Computed values

crystal	system	theory	remark	infrared band strength per cell, summed over the two in-plane axes [km/mol]
α-quartz SiO2(10-10) with 7.6 vicinal silanols per nm²	band of the symmetric C-H stretch of CH3 bonded to Si (3 modes per cell) at the reacting site after the step O-H* + SiMe3(NMe2) → O-SiMe3* + HNMe2, 1.3 nm² cell	DFT-PBEsol	not checked against measurements; the product may have lower forms; rough, from few k-points	2.4